At the PBEsol on HSE06 geometries level, the complex formed by a lithium-for-zinc substitution and a lithium-for-zinc substitution (Li_Zn–Li_Zn) in wurtzite zinc oxide (charge -1, spin 1/2, about C1 symmetry, nucleus: Zn with 4 O at 1.95 to 1.98 Å, 1.98 Å from the atom with the most spin) (remark: the isotropic part lacks core polarization) shows an isotropic part of the zinc-67 hyperfine coupling of -16.2 MHz and an axial hyperfine parameter b(⁶⁷Zn) (where A∥ = a + 2b) of -2.45 MHz.